First-principles data

Calculations on the (110) surface of rock-salt PbTe (space group Fm-3m) (9.3 Å film) with DFT-r2SCAN (remark: doubtful: it includes the strain energy of another functional's geometry) yield a surface energy of 0.28 J/m².
Calculations on a (112̄0) slab of germanium carbide (space group No. 166) (film thickness 6.5 Å) with DFT-PBEsol (remark: doubtful: it includes the strain energy of another functional's geometry) yield a surface energy of 1.52 J/m².
Calculations on a (0 1 0) slab of Al₃CoTaTi (space group No. 38) (film thickness 5.5 Å) with DFT-PBEsol yield a surface energy of 2.27 J/m².
With WC, we obtain for a (112̄0) slab of In₃NPSb (space group No. 156) (film thickness 4.0 Å) (remark: doubtful: it includes the strain energy of another functional's geometry) a surface energy of 0.34 J/m².
With revPBE, we obtain for a (0 0 1) slab of cobalt monoboride (space group No. 62) (film thickness 7.8 Å) (remark: doubtful: it includes the strain energy of another functional's geometry) a surface energy of 3.30 J/m².
With DFT-PBEsol, we obtain for a (112̄0) slab of Mg₃STe₂ (space group No. 156) (film thickness 4.4 Å) a surface energy of 0.30 J/m².
Calculations on a (1 1 0) slab of niobium phosphide (space group No. 109) (film thickness 3.5 Å) with DFT-PBEsol yield a surface energy of 2.41 J/m².
With DFT-PBEsol, we obtain for a (0 0 1) slab of CoLiAs (space group No. 129) (film thickness 6.1 Å) a surface energy of 0.44 J/m².
With TPSS, we obtain for a (0 0 1) slab of B20 RuGe (film thickness 9.8 Å) (remark: doubtful: it includes the strain energy of another functional's geometry) a surface energy of 1.86 J/m².
Calculations on a (112̄0) slab of Zn₂PI (space group No. 156) (film thickness 4.0 Å) with PET-OMat-S (machine-learned potential) yield a surface energy of 0.16 J/m².
Calculations on a (1 1 0) slab of NiMnCoFe (space group No. 99) (film thickness 4.1 Å) with DFT-PBE yield a surface energy of 1.97 J/m².
With PET-OMAD-S (machine-learned potential), we obtain for a (0 0 1) slab of PdPtSe₄ (space group No. 14) (film thickness 11.8 Å) a surface energy of 0.63 J/m².
Calculations on a (112̄0) slab of NbTiCN (space group No. 156) (film thickness 8.9 Å) with DFT-PBEsol yield a surface energy of 2.63 J/m².
Calculations on a (1 1 0) slab of Rb₃BrI₂ (space group No. 123) (film thickness 12.1 Å) with vdW-DF-C09 (remark: doubtful: it includes the strain energy of another functional's geometry) yield a surface energy of 0.30 J/m².
With DFT-PBE, we obtain for the (11-20) surface of Ge2SbAuTe5 (space group P3m1) (6.3 Å film) a surface energy of 0.23 J/m².
Calculations on a (1 0 0) slab of SnPdAg₂ (space group No. 31) (film thickness 7.0 Å) with PET-MAD-S 1.6 (machine-learned potential) yield a surface energy of 0.85 J/m².
Calculations on the (010) surface of NbMnP (space group Pnma) (7.2 Å film) with CHGNet 0.3.0 (machine-learned potential) yield a surface energy of 1.17 J/m².
Calculations on a (0 0 1) slab of arsenopyrite-type RuSbTe (film thickness 6.1 Å) with DFT-PBEsol yield a surface energy of 0.95 J/m².
Calculations on a (0 1 0) slab of dimolybdenum carbide (space group No. 60) (film thickness 9.1 Å) with DFT-PBE yield a surface energy of 2.97 J/m².
Calculations on a (1 1 0) slab of zinc-blende aluminum nitride (film thickness 6.2 Å) with DFT-r2SCAN yield a surface energy of 2.52 J/m².
Calculations on a (0 0 1) slab of FeSr₂O₄ (space group No. 139) (film thickness 6.2 Å) with PET-OMat-S (machine-learned potential) yield a surface energy of 0.53 J/m².
Calculations on a (1 0 1) slab of copper(II) oxide (space group No. 131) (film thickness 5.0 Å) with BLYP yield a surface energy of 0.53 J/m².
With DFT-PBE, we obtain for a (0 1 0) slab of güggenite (Cu₂MgO₃) (film thickness 9.5 Å) a surface energy of 1.21 J/m².
Calculations on the (110) surface of PdFe3 (space group Fm-3m) (8.3 Å film) with rVV10 (remark: doubtful: it includes the strain energy of another functional's geometry) yield a surface energy of 2.02 J/m².